According to DFT (r2SCAN), the (100) surface plane of tetragonal Cs2PdI6 (space group I4/mmm) (thickness t = 17.7 Å) has a surface energy of 0.13 J/m2.